DFT results

At the HSE06-D3(BJ)//r²SCAN+rVV10 with a ωB97M-V cluster correction level, the etch step (*O)3Si(OH) + HF(g) → (*O)3SiF + H2O(g) (HF replacing OH) on amorphous SiO2 with 1.4 free OH per nm² (at the Si that starts bonded to O at 1.62, O at 1.64, O at 1.64 and O at 1.66 Å, whose 1.62 Å bond breaks, 1.45 nm² cell) (remark: not checked against measurements; one patch of a glass that a learned potential made; one site of one small amorphous model; the surface is metastable, as it has a lower form) shows an adsorption energy before reaction (negative if bound) of -0.57 eV.

According to RPBE//r²SCAN+rVV10, the etch step (*C)2Si(OH)2 + H2O(g) → (*C)Si(OH)3 + *CH (H2O breaking the Si-C back bond; once the site has reacted with 1 H2O) on H/4H-SiC(0001) at a coverage of one H on every surface Si site (0.98 nm² cell) (remark: not checked against measurements; on the hexagonally stacked one of this polytype's two terraces) has an adsorption energy before reaction (negative if bound) of -0.14 eV and a reaction energy (from the separated reactants to the product) of -0.05 eV.

According to HSE06-D3(BJ)//r²SCAN+rVV10 with a ωB97M-V cluster correction, the reaction C2H4(g) → C2H4* (addition to dangling bonds; one C atom bonds to each site) at the two atoms of the upper terrace's last dimer (bare Si and bare Si) on otherwise H-covered Si(001)-2×1 with rebonded SB steps (4.73 nm² cell) (remark: not checked against measurements) has an adsorption energy before reaction (negative if bound) of -0.50 eV and a reaction energy (from the separated reactants to the product) of -2.44 eV.

According to rev-vdW-DF2//r²SCAN+rVV10, the reaction O-AlMe(OiPr)* + H2O → O-Al(OH)(OiPr)* + CH4 (co-reactant's ligand exchange; following O-H* + AlMe2(OiPr) → O-AlMe(OiPr)* + CH4; the grafted Al is bonded to two O of the surface) on hydroxylated m-ZrO2(-111) (4.5 bridging OH nm⁻²) (1.33 nm² cell) (remark: not checked against measurements; includes a rearrangement of the surface) has an adsorption energy before reaction (negative if bound) of -1.13 eV.

According to rev-vdW-DF2//r²SCAN+rVV10, the reaction Zn(C2H5)2(g) → ZnC2H5* + C2H5* (dissociative adsorption; ZnC2H5 goes to the N atom and C2H5 to the In atom) at two bonded surface atoms (bare In and bare N) on clean InN (10-10) (1.61 nm² cell) (remark: not checked against measurements) has an adsorption energy before reaction (negative if bound) of -1.29 eV and a reaction energy (from the separated reactants to the product) of -2.37 eV.

According to r²SCAN+rVV10, the etch step (*Ge)2(*GeH)Ge(OH) + H2O(g) → (*Ge)(*GeH)Ge(OH)2 + *GeH (H2O breaking the Ge-Ge back bond) on Ge(100)-(2×1) surface with one OH and one H per dimer (all OH on the same side of the dimer row) (at the Ge that starts bonded to O at 1.80, Ge at 2.44, Ge at 2.45 and Ge at 2.52 Å, whose 2.45 Å bond breaks, 1.28 nm² cell) (remark: not checked against measurements) has an adsorption energy before reaction (negative if bound) of -0.72 eV and a reaction energy (from the separated reactants to the product) of 0.14 eV.

According to ωB97M-V//r²SCAN+rVV10, the reaction O-SnCl3* + H2O → O-SnCl2(OH)* + HCl (co-reactant's ligand exchange; following O-H* + SnCl4 → O-SnCl3* + HCl; the grafted Sn is bonded to one O and one OH of the surface) on hydroxylated bixbyite In2O3(111) surface with a bridging OH density of 3.4 nm⁻² (1.78 nm² cell) (remark: not checked against measurements) has an adsorption energy before reaction (negative if bound) of -1.06 eV, a reaction energy (from the separated reactants to the separated products) of 0.56 eV, a reaction energy (from the separated reactants to the adsorbed products, before desorption) of 0.20 eV and a desorption energy of the gaseous product of 0.36 eV.

At the HSE06-D3(BJ)//r²SCAN+rVV10 level, the reaction N-H* + SiH3Cl → N-SiH3* + HCl (first ligand exchange) on β-Si3N4(0001) terminated with 6.0 NH2 and 6.0 NH groups per nm² (1.50 nm² cell) (remark: not checked against measurements) shows an adsorption energy before reaction (negative if bound) of -0.56 eV, a reaction energy (from the separated reactants to the separated products) of 0.10 eV, a reaction energy (from the separated reactants to the adsorbed products, before desorption) of -0.21 eV and a desorption energy of the gaseous product of 0.32 eV.

According to r²SCAN+rVV10, the reaction Ta(NtBu)(NEt2)3 → Ta(NtBu)(NEt2)2* + NEt2* (dissociative adsorption) on bare α-Al2O3(0001) (1.37 nm² cell) (remark: not checked against measurements) has an adsorption energy before reaction (negative if bound) of -4.20 eV, a reaction energy (from the separated reactants to the product) of -3.61 eV and a reaction energy (from the separated reactants to the product, at the best site found) of -4.75 eV.

At the RPBE//r²SCAN+rVV10 level, the ligand transfer F* + Hacac → acac* + HF, which hands acac to a top Ca atom (originally bonded to 7 F) on CaF2(111) (1.52 nm² cell) (remark: not checked against measurements) shows an adsorption energy before reaction (negative if bound) of 0.17 eV, a reaction energy (from the separated reactants to the separated products) of 1.27 eV, a reaction energy (from the separated reactants to the adsorbed products, before desorption) of 0.97 eV and a desorption energy of the gaseous product of 0.30 eV.

According to RPBE//r²SCAN+rVV10, the etch step H2O2(g) → H2O (near the surface, with no covalent bond to it) + O (on the site's neighbour Si and a further Ge), with the surface's Si-Ge parted (the first reaction of H2O2 near the Si-Si back bond of (*Ge)(*GeH)(*Si)SiH) on Si0.5Ge0.5(100)(2×1) with two H per dimer (one on each atom) (near the site: one Si that starts bonded to Si at 2.36, Si at 2.36, Si at 2.39 and Ge at 2.41 Å, 1.22 nm² cell) (remark: not checked against measurements; one random arrangement of the alloy) has an adsorption energy before reaction (negative if bound) of 0.15 eV and a reaction energy (from the separated reactants to the product) of -3.28 eV.

At the RPBE//r²SCAN+rVV10 level, the etch step CF4(g) → CF3 (on 3 W) + F (on 1 W) (CF4 breaking its C-F bond) on adsorbate-free WC(0001) ending in a top layer of W (0.88 nm² cell) (remark: not checked against measurements) shows an adsorption energy before reaction (negative if bound) of 0.17 eV, a reaction energy (from the separated reactants to the product) of -0.29 eV and an energy of the same dissociation (from the separated reactants to its lowest product found, which may be bonded otherwise than in the equation) of -0.45 eV.

According to ωB97M-V//r²SCAN+rVV10, the reaction O-Ti(C5Me5)(OMe)2* + H2O → O-Ti(C5Me5)(OH)(OMe)* + MeOH (co-reactant's ligand exchange; following O-H* + Ti(C5Me5)(OMe)3 → O-Ti(C5Me5)(OMe)2* + MeOH; the grafted Ti is bonded to one O of the surface) on hydroxylated anatase TiO2(001) with 4.7 terminal OH/nm² (1.28 nm² cell) (remark: not checked against measurements) has an adsorption energy before reaction (negative if bound) of -0.86 eV, a reaction energy (from the separated reactants to the separated products) of -0.05 eV, a reaction energy (from the separated reactants to the adsorbed products, before desorption) of -0.25 eV and a desorption energy of the gaseous product of 0.21 eV.

At the ωB97M-V//r²SCAN+rVV10 level, the ligand transfer F* + Al(CH3)2(OCH3) → OCH3* + AlF(CH3)2, which hands OCH3 to a top Li atom (originally bonded to 5 F) on LiF (100) (1.18 nm² cell) (remark: not checked against measurements) shows an adsorption energy before reaction (negative if bound) of -1.49 eV, a reaction energy (from the separated reactants to the separated products) of 0.41 eV, a reaction energy (from the separated reactants to the adsorbed products, before desorption) of -0.93 eV and a desorption energy of the gaseous product of 1.35 eV.

According to HSE06-D3(BJ)//r²SCAN+rVV10, the reaction H2O(g) + Cl* → OH* + HCl(g) (exchange with a surface group; the molecule's H atom bonds to the surface group's Cl atom, and the rest of the molecule stays on the surface) at a surface Al atom on otherwise clean AlN(10-10) (a neighbouring N bears H, 1.23 nm² cell) (remark: not checked against measurements) has an adsorption energy before reaction (negative if bound) of 0.05 eV, a reaction energy (from the separated reactants to the separated products) of 0.80 eV, a reaction energy (from the separated reactants to the adsorbed products, before desorption) of -0.03 eV and a desorption energy of the gaseous product of 0.83 eV.

According to ωB97M-V//r²SCAN+rVV10, the ligand transfer F* + Ga(CH3)3 → CH3* + GaF(CH3)2, which hands CH3 to a top In atom (originally bonded to 6 F) on InF3 (01-12) (1.17 nm² cell) (remark: not checked against measurements; a ligand has nearly transferred in the adsorbed state) has an adsorption energy before reaction (negative if bound) of -1.28 eV.